DFT results

| compound | space group | system | functional | net spin moment [Bohr magnetons per atom] |
|---|---|---|---|---|
| Al2FeIr2MnZr2 | P-4m2 | - | DFT-PBEsol | 0.1 |
| Co2PdPt | Pmmm | - | WC | 1.1 |
| CoFe10Pd | C2/m | -1% uniaxial strain along [010] | DFT-r2SCAN | 2.5 |
| Co2Cu3Ni2Pt | Fmmm | - | DFT (LDA) | 0.6 |